[G0W0@ωB97X-D3(BJ)//ωB97X-D3(BJ)] gaseous GeH2(CO), name: carbonyldihydridogermanium: binding energy of occupied level 1 (counted from the highest, with levels of like energy grouped) = 9.0 eV, binding energy of occupied level 2 (counted from the highest, with levels of like energy grouped) = 11.5 eV, binding energy of occupied level 3 (counted from the highest, with levels of like energy grouped) = 13.9 eV, binding energy of occupied level 4 (counted from the highest, with levels of like energy grouped) = 17.3 eV, binding energy of occupied level 5 (counted from the highest, with levels of like energy grouped) = 18.6 eV
[G0W0@ωB97X-D3(BJ)//ωB97X-D3(BJ)] gaseous CBr2I2, name: dibromodiiodomethane: binding energy of occupied level 1 (counted from the highest, with levels of like energy grouped) = 9.5 eV, binding energy of occupied level 2 (counted from the highest, with levels of like energy grouped) = 9.7 eV, binding energy of occupied level 3 (counted from the highest, with levels of like energy grouped) = 9.9 eV, binding energy of occupied level 4 (counted from the highest, with levels of like energy grouped) = 10.5 eV, binding energy of occupied level 5 (counted from the highest, with levels of like energy grouped) = 10.6 eV, binding energy of occupied level 6 (counted from the highest, with levels of like energy grouped) = 10.8 eV